Computed values

GeSiCSn (P3m1) by LDA (remark: doubtful: it includes the strain energy of another functional's geometry) -> formation energy per atom 0.46 eV per atom
SnZnS2 (P4/mmm) by rSCAN (remark: doubtful: it includes the strain energy of another functional's geometry) -> formation energy per atom -0.01 eV per atom